Calculated properties

formula	symmetry	system	functional	remark	total magnetic moment per atom [Bohr magnetons per atom]	observed
FeCrSr$_4$O$_6$	C2/m	-0.8% strain applied along the [001] axis	DFT-LDA	-	0.00	-
Cu$_7$Co$_3$	C2/m	-	r²SCAN	-	0.53	-
AlCo$_4$Mn$_3$	Fmmm	-	r²SCAN	-	1.51	-
Sn$_2$EuSi$_2$	P4$_2$mc	-	PBE+U	-	0.00	-
Cu$_3$NiCo	Imm2	+5.4% shear, axes [001] and [010]	GGA-PBEsol	-	0.37	-
CoLaBa$_2$O$_6$	Fm$\bar{3}$m	under biaxial strain of +2% in the (001) plane, other dimensions fixed	GAM	doubtful: this method may have relaxed the cell to another structure than the given one	0.20	-
GdVO4	I41/amd	-	mTASK	-	1.17	-
Mo2Ag3Co3	Amm2	+3% uniaxial strain along [010], other dimensions held	GGA-PBEsol	-	0.04	-
Ni$_3$Fe$_7$	C2/m	-1% strain applied along the [001] axis	BEEF-vdW	-	1.89	unstrained Fe0.7Ni0.3 (alloy): saturation moment per atom 2.272 μB (2 K, mean moment, mainly bcc with minor fcc before annealing)
Mn2Rh5Cu	I4/mmm	-	r²SCAN-L	not the ground state	0.00	-
Pd$_2$GdSi$_2$	I4/mmm	-3% strain applied along the [001] axis	PBEsol+SOC	-	1.40	-
VO$_2$	Cmcm	under biaxial strain of +2.25% in the (001) plane, other dimensions fixed	r²SCAN	-	0.33	-
Pd$_6$CoTa	P$\bar{6}$m2	-	r²SCAN	-	0.31	-
Ni$_9$Pt$_2$Co	P4/mmm	uniaxial [100] strain of +1.6%, laterally clamped	r²SCAN	-	0.80	-
PtCr	P4/mmm	-1% strain applied along the [001] axis	mBEEF	-	0.00	-
MnFe2Si	Fm-3m	-	HSE	doubtful: the run may have ended in a false, metastable or unconverged electronic or spin state	1.92	saturation moment per atom 0.44 μB (L2_1)
UGa3	P4/mmm	-	HSE	not the ground state	0.00	-
Tl2CoSnTe4	I-42m	-	GGA-PBEsol	-	0.00	-
Sr2FeCuP2	P-6m2	-	r²SCAN+SOC	not the ground state	0.52	-
Ti$_2$SrEuO$_6$	I$\bar{4}$2m	under 4 GPa	rMS-RPBEl	-	0.69	-
TaFeBa$_2$O$_6$	P4/mmm	+1.6% (001) biaxial strain	GGA-PBEsol	not the ground state	0.40	-
UPt2Sn	P63/mmc	+1.6% biaxial strain in the (0001) plane	PBEsol+SOC	doubtful	0.10	-
VSe	P6$_3$/mmc	-	PBEsol+SOC	not the ground state	1.29	-
FeS	P-6m2	-	GGA-PBEsol	not the ground state	1.13	-
cubic perovskite URbO$_3$	-	-	LDA+U	-	0.20	-
MoV$_2$Se$_4$Te$_2$	P$\bar{6}$m2	-	TASK	-	0.23	-
CuCa$_2$F$_8$	C2/m	+2% (010) biaxial strain	HSE	-	0.09	-
Ni$_4$PdCo$_3$	Cm	-	HSE	-	1.22	-
Mn$_3$AsCl$_2$Br	Pm	-	GGA-PBEsol	-	2.05	-
FeCu3C6N6	P-31m	on the lattice of FeAg3C6N6	HSE	-	0.06	-
InAl$_2$GaCo$_3$	C2/m	-3% (001) biaxial strain	GGA-PBEsol	-	0.11	-
IrCo$_2$	I4/mcm	-	HSE	-	1.76	-